Cr adatom on Co(0001) / RPBE (remark: the same calculation in r2SCAN+rVV10 missed its lab check on barriers; functionals disagree on its spin) / Ea for hopping along the fast-diffusion direction: 0.087 eV
gas-phase ligand-exchange reaction Ir(CH2CHCH2)(CO)3 + Al(CH3)3 → Ir(CH3)(CO)3 + Al(CH2CHCH2)(CH3)2 / ωB97M-V//ωB97X-D3(BJ) / κ_Eckart (highest TS, 100 °C): 1 / κ_Eckart (highest TS, 200 °C): 1 / κ_Eckart (highest TS, 300 °C): 1 / κ_Eckart (highest TS, 400 °C): 1
β-Si3N4, substitutional Os impurity at the Si site (Os(Si)), spin magnetic moments of 1 and 2 μB in charge states -3 and -4, respectively / DD-r2SCAN (remark: one charge is never the lowest (negative U); the spin is unsure; an unsure charge correction) / ΔQ (-3/-4): 2.15 amu^½ Å / largest shift in atomic position between the relaxed -3 and -4 charge states: 0.30 Å
ZrSb2 (space group Pnnm, No. 58), after r2SCAN structural relaxation, unit cell with c < a < b / PBEsol / mean Fermi velocity vF: 3.89 ×10⁵ m/s
ThCr2Si2-type SrPd2Sb2 (space group I4/mmm), r2SCAN structure / r2SCAN with spin–orbit coupling + Boltzmann transport with a constant mean free path (remark: not checked against measurements) / orbital MR (B ⊥ I, Bλ = 100 T nm, three-axis average): 0.66 % / orbital MR (B ⊥ I, Bλ = 1000 T nm, three-axis average): 23 % / orbital LMR at B × MFP = 100 T nm (mean of three axes): 0.20 % / orbital LMR at B × MFP = 1000 T nm (mean of three axes): 8.0 %
the aqueous conversion of [Zr(C2H3O2)2(OH)2(H2O)] (distorted pentagonal bipyramidal, singlet, ligand bound by 4 carboxyl O) to [Zr(C2H3O2)2(OH)2(H2O)2] (octahedral, singlet, ligand bound by 2 carboxyl O), balanced by liquid water; ligand, in any protonation state: acetate / LC-ωPBE-D3(BJ)/SMD//B3LYP-D4 with no outer waters (remark: not checked against measurements) / standard free energy change ΔG° at 25 °C: 9.4 kJ mol⁻¹
Pt(111) with one top-layer Pt atom replaced by Ag / rev-vdW-DF2 (remark: this method missed its lab check on pure metals) / E_sub (Ag replacing Pt, solid Ag and Pt as references): -0.28 eV / solute segregation energy (zero at the corresponding site 4.6 Å deep, negative where this site is more stable): -0.39 eV
an isolated pair of neutral Li and Sr atoms, lowest electronic state found, relative to the separate atoms / scalar-relativistic ωB97M-V (remark: not checked against measurements) / interaction energy at a separation of 2.4 Å: 1.205 eV / interaction energy at a separation of 2.6 Å: 0.601 eV / interaction energy at a separation of 2.8 Å: 0.212 eV / interaction energy at a separation of 3 Å: -0.018 eV